DFT results

FeMo2O4 in Cmcm was studied in r2SCAN+U, where its formation energy equals -1.71 eV atom⁻¹.

BaAg2TiSe4 in I222 was studied in DFT (r2SCAN), where its formation energy equals -1.14 eV atom⁻¹.

Lu$_2$SrO$_4$ in Pnma was studied in hybrid DFT (HSE06), where its formation energy equals -3.43 eV atom⁻¹.

Within DFT-PBE, Cs2SO4 in P-3m1 is found to have a formation energy of -1.84 eV atom⁻¹. Experiment gives Cs2SO4 (Pnma) a formation enthalpy of -339.38 kcal/mol, or -2.1024 eV/atom (298 K).

Within DFT (r2SCAN), Au$_3$La$_6$Ca in P6$_3$mc is found to have a formation energy of -0.55 eV atom⁻¹.

Sr8Cu3In4N5 in Immm was studied in DFT-PBE, where its formation energy equals -0.49 eV atom⁻¹.

TbNi2Sn2 in P21/m was studied in DFT-PBE, where its formation energy equals -0.49 eV atom⁻¹.

CsKZnTe2 in I4mm was studied in DFT (r2SCAN), where its formation energy equals -0.92 eV atom⁻¹.